With r2SCAN+U, we obtain for C2/c iron(II) metasilicate clinopyroxene a crystal density of 3.93 g/cm3 and a decomposition energy (negative if stable) of 3 meV/atom. In experiments on FeSiO3 (ferrosilite (orthorhombic), Pbca), the density is 3.9 g/cm³.